Computed values

| compound | space group | system | method | remark | result |
|---|---|---|---|---|---|
| (100)-oriented tetragonal BeHg3Te4 surface | I-42m, no. 121 | 15.7 Å film | HSE06 | doubtful: the cells may differ in a second way, such as a distortion that only some of them made, so their differences needn't come from the stated change | mean nearest-neighbour (NN) spacing 2.669 angstrom; film thickness (nucleus to nucleus) 16.80 angstrom; shortest nearest-neighbor distance 2.435 angstrom |
| (10-11)-oriented trigonal SrLa2 surface | P-3m1, no. 164 | 9.3 Å film | HSE06 | - | density of states N(E) averaged over approximately EF ± 0.2 eV 1.300 states/eV per atom |
| (100)-oriented tetragonal BaMg2As2 surface | I4/mmm, no. 139 | 8.6 Å film | HSE06 | - | electron affinity 3.3 eV |
| Hf3Zr3Al2C2 | Cm | - | PET-OMat-S (machine-learned potential) | - | S-wave velocity of the polycrystalline material 3.133 km/s; ΘD (elastic) 396.9 K |